Simulation summary

The (112̄0) facet of Ga₂AlP₂As (P3m1, no. 156) (5.9 Å thick) was studied in PBEsol+D3, where its ionization energy equals 5.35 eV. NbMoS₂Se₂ (P6̄m2, no. 187) was studied in vdW-DF-cx, where its DOS near E_F (about ±0.4 eV) equals 0.496 states/eV per atom.